DFT results

Calculations on a two-dimensional crystal of Janus PtSSe (3-layer stack) with PBE+D3(BJ) yield a cleavage energy of 0.74 J/m².
Calculations on a neutral Ta-on-Zr antisite in S₄TaZr [P2/m] (24-atom cell, chemical potentials of the pure elements) with r2SCAN+D3(BJ) yield a formation energy of 1.83 eV.
Calculations on sodium bismuth sulfide (010) [Fdd2] (t_film = 11.6 Å) with PBE yield an electron affinity of 3.95 eV.
Calculations on InAl3As4 [Cc] with PBEsol (remark: doubtful) yield a mean electron effective mass of 0.08 electron masses.
With PBEsol, we obtain for Al₆VY (100) [I4mm] (t_film = 6.0 Å) a mean distance to the nearest neighbour of 2.731 Å, a distance between the film's outermost nuclei of 4.498 Å and a shortest distance between two atoms of 2.607 Å.
With PBEsol, we obtain for CdSSeZn (11-20) [R3m] (t_film = 8.0 Å) an ionization potential of 5.85 eV.
Calculations on EuPd₂Si₂ [I4/mmm] with PBE yield a net magnetic moment of 1.36 μB per atom.
With PW91, we obtain for the (111) surface of CaSr3 [Pm-3m] (6.8 Å film) a surface energy of 0.49 J/m².
Calculations on delafossite CuLaO₂ (11-20) (t_film = 5.7 Å) with r2SCAN yield a mean distance to the nearest neighbour of 1.921 Å, a distance between the film's outermost nuclei of 3.639 Å and a shortest distance between two atoms of 1.787 Å.
With PBE0@PBE, we obtain for the (11-20) surface of MgZnO2 [R-3m] (9.0 Å film) a calculated band gap of 3.60 eV. In experiments on Mg0.5Zn0.5O (alloy), the band gap is 4.5 eV (film, metastable solid solution).
Calculations on lithium iron arsenide [P4/nmm] with r2SCAN yield a net magnetic moment of 0.72 μB per atom.
Calculations on CuO₂Sn [P4mm] with PBE+D3(BJ) yield a lattice constant a of 3.848 Å, a lattice constant c of 4.129 Å, a density of 5.819 g/cm³, a mean distance to the nearest neighbour of 2.032 Å and a mean spacing of the layers of 4.129 Å.
With PBE, we obtain for O₄TiV (100) [Cmmm] (t_film = 9.8 Å) a calculated band gap of 0.00 eV.
With PBE, we obtain for a two-dimensional crystal of indium antimonide [P4/nmm] (4-layer stack) a work function of 4.67 eV. As measured, InSb (zinc blende, F-43m) has a work function of 4.77 eV.
With r2SCAN, we obtain for B substituting for N (next to 4 Hf and 2 Ti) in HfTi2N3 [I4/mmm] (1 in 15) a substitution energy of 3.18 eV.
Calculations on La incorporated on the Ca sublattice in 6R-calcium disilicide (1 of 8 replaced) with PBEsol (remark: doubtful: it includes the strain energy of another functional's geometry) yield a substitution energy of -0.20 eV.